First-principles data

## monoclinic Ca4H6BrCl in C2/m, ε_biax = +0.75% in the (010) plane
r²SCAN results
cell length a: 15.12 Å
b-axis length: 3.847 Å
length of lattice vector c: 6.758 Å
calculated density: 2.660 g/cm³
avg. NN distance r_NN: 2.409 Å
minimum first-shell distance around Ca: 2.231 Å